First-principles data

- cubic ordered Mg$_{0.75}$Hg$_{0.25}$S (#215), hydrogen interstitial (H$_{i}$): r2SCAN with HSE06 band edges (remark: further charges may be stable) (+/-) CTL above the VBM 2.43 eV, (+/-) CTL below the CBM 0.55 eV
- SrCuAs (P63/mmc), Sr on Cu's site: HSE06 (+/0) CTL above the VBM 0.51 eV, donor ionization energy (+/0) 0.03 eV
- orthorhombic TlLaGeSe$_4$ (#61), zirconium on the lanthanum site (Zr$_{La}$): r2SCAN+rVV10 with HSE06 band edges (+/0) CTL above the VBM 1.44 eV, donor ionization energy (+/0) 0.55 eV, acceptor ionization energy (0/-) 1.55 eV, (0/-) CTL below the CBM 0.44 eV
- monoclinic Cu$_2$SiSe$_3$ (#9), aluminum on the silicon site (Al$_{Si}$): HSE06 acceptor ionization energy (0/-) 0.05 eV, (0/-) CTL below the CBM 1.35 eV